First-principles data

Calculations on L12 PtAu3 with r2SCAN+SOC (remark: doubtful: it includes the strain energy of another functional's geometry) yield a mixing energy relative to Pt and Au in the Fm-3m structure of 28.71 meV/atom. With HSE06, we obtain for the (11-20) surface of InCrO2 (R-3m) (7.5 Å film) an electronic density of states near the Fermi level (within about 0.2 eV) of 0.098 states/eV per atom, a spin polarization around the Fermi energy of 3.37 % and a max. atomic spin moment m_s of 2.633 Bohr magnetons. Calculations on a (11-20)-oriented trigonal Ru3Co2Ni surface (P3m1) (3.9 Å film) with GGA-PBEsol yield a specific surface energy of 3.13 J/m^2. With PET-OMat-S (machine-learned potential), we obtain for hexagonal Ta3W3SiGe2 (P-6) an average volume per atom of 16.0 Å³/atom. Calculations on tetragonal HfZn8 (I4/mmm) with GGA-PBEsol yield an average volume per atom of 14.7 Å³/atom. Calculations on a tin substitutional on vanadium in corundum vanadium trioxide (1 in 16) with r²SCAN yield an electronic density of states near the Fermi level (within about 0.4 eV) of 0.437 states/eV per atom, a spin polarization around the Fermi energy of 99.50 %, a net spin magnetisation per cell of 31 Bohr magnetons and a max. atomic spin moment m_s of 1.728 Bohr magnetons. Calculations on tetragonal Ru2Al3 (I4/mmm) with r2SCAN+SOC yield an electronic density of states near the Fermi level (within about 0.4 eV) of 0.293 states/eV per atom. Calculations on neutral interstitial cadmium in orthorhombic K2CdSn (Cmcm) (32-atom cell) with HSE12s (remark: doubtful) yield a theoretical widest DOS gap near the Fermi level E_F of 0.222 eV and a theoretical energy gap between occupied and unoccupied states of 0.222 eV. With HSE06, we obtain for a germanium substitutional on antimony in tetragonal Y2Sc2CSb2 (I4/mmm) (1 in 10) an electronic density of states near the Fermi level (within about 0.4 eV) of 0.604 states/eV per atom. With HISS, we obtain for the (100) surface of FeIr2Ni8 (C2/m) (12.3 Å film) a max. atomic spin moment m_s of 3.334 Bohr magnetons. Calculations on a (10-11)-oriented rhombohedral Sr2P surface (R-3m) (11.2 Å film) with GGA-PBEsol yield a specific surface energy of 0.50 J/m^2. With r2SCAN+D3(BJ)-ATM, we obtain for a neutral gallium vacancy defect (site 4 of 5) in trigonal ordered In0.25Ga0.625Al0.125P (P3m1) (48-atom cell) (remark: doubtful) a net spin magnetisation per cell of 1 Bohr magnetons. With HSE06, we obtain for tetragonal Sc5CoGa4 (P4/mmm) (remark: doubtful: it includes the strain energy of another functional's geometry) an enthalpy of formation of -0.65 eV/atom. Calculations on rhombohedral ordered In0.125Ga0.875P (R3m) with HSE06 yield a theoretical widest DOS gap near the Fermi level E_F of 1.984 eV and a theoretical energy gap between occupied and unoccupied states of 1.984 eV. Calculations on a (010) film of MgCdZnTe3 (about 9 Å thick (on the ordered crystal's own axes)) with HSE06 yield a theoretical minimum direct band gap of 2.816 eV. With LDA, we obtain for neutral tellurium on the antimony site (next to 2 Se and 4 Te) in a sheet of Sb2SeTe2 (20-atom cell, from the pure elements) (remark: doubtful: it includes the strain energy of another functional's geometry) an E_form of 1.01 eV. With GGA-PBEsol, we obtain for a (10-10)-oriented slab of MgY3N (about 8 Å thick ({211} on the underlying cubic axes), with Lu for the outermost Y) a work function φ of 3.07 eV. Calculations on monoclinic Ca3Y3AsP2S3 (Cm) with r²SCAN yield a bulk modulus of 69 GPa. Calculations on a (10-10)-oriented rhombohedral YAu4Zn3 surface (R-3m) (3.8 Å film) with GGA-PBEsol (remark: doubtful) yield an electronic density of states near the Fermi level (within about 0.2 eV) of 0.455 states/eV per atom. Calculations on Ga substituting for Pb in La5Pb3S (P63/mcm) (1 in 12) with HSE06 yield an electronic density of states near the Fermi level (within about 0.4 eV) of 0.485 states/eV per atom. With r2SCAN+rVV10, we obtain for a (010)-oriented orthorhombic ordered Sc0.6In0.2Ga0.2N surface (Imm2) (6.8 Å film) an electron affinity of 2.90 eV. With MACE-MPA-0 (machine-learned potential), we obtain for monoclinic Pb2Zr3O8 (C2/m) a VRH shear modulus G of 27.59 GPa, an E_Hill of 73.96 GPa, a highest phonon frequency at q = 0 for the cell used in the calculation of 593.6 1/cm, a Poisson's ratio from the Hill-averaged bulk and shear moduli of 0.340, a v_L (polycrystal) of 4.244 km/s and a v_t (polycrystal) of 2.088 km/s. With PBEsol+DMFT, we obtain for a neutral nickel vacancy defect in monoclinic PtNiSb4 (P2/m) (24-atom cell) a largest screened d-shell local moment in the paramagnetic phase of 0.049 Bohr magnetons and a largest unscreened (instantaneous) d-shell local moment of 0.984 Bohr magnetons. With r²SCAN, we obtain for Sn substituting for Mg in MgMnP (P4/nmm) (1 in 8) a max. atomic spin moment m_s of 3.164 Bohr magnetons. Calculations on Ge substituting for Sb in ScSbO4 (I41md) (1 in 4) with r²SCAN yield a net spin magnetisation per cell of 1 Bohr magnetons and a max. atomic spin moment m_s of 0.235 Bohr magnetons. With HSE06, we obtain for a (110)-oriented tetragonal Au5Cu4Ge surface (P4/mmm) (8.8 Å film) a work function φ of 4.84 eV. Calculations on a (001)-oriented orthorhombic Sc6Ru5Sn surface (Immm) (20.3 Å film) with HSE06 yield an electronic density of states near the Fermi level (within about 0.2 eV) of 0.509 states/eV per atom. Calculations on a (100)-oriented orthorhombic TiCoGeSi surface (Pmn2_1) (5.7 Å film) with r²SCAN yield a work function φ of 4.51 eV. Calculations on a (110)-oriented monoclinic Cs2SrZn2S4 surface (C2/m) (11.8 Å film) with GGA-PBEsol yield a specific surface energy of 0.38 J/m^2. Calculations on a phosphorus substitutional on tellurium in orthorhombic AgGaSeTe (I2_12_12_1) (1 in 8) with r²SCAN yield a lattice parameter a of 6.050 Å, a b lattice parameter of 6.219 Å, a unit-cell edge length c of 11.50 Å, an average distance from the dopant site to its 4 nearest neighbors of 2.373 Å and a lattice volume change on a per-atom basis of -2.374 %. Calculations on a (11-20)-oriented rhombohedral ordered Ga0.6Al0.4P0.2Sb0.8 surface (R3m) (4.2 Å film) with r²SCAN yield a theoretical minimum direct band gap of 1.784 eV. Calculations on an antimony substitutional on zirconium in triclinic Hf2ZrS4Se2 (P1) (1 in 4) with r2SCAN+D3(BJ) yield an energy of substitution of 4.98 eV.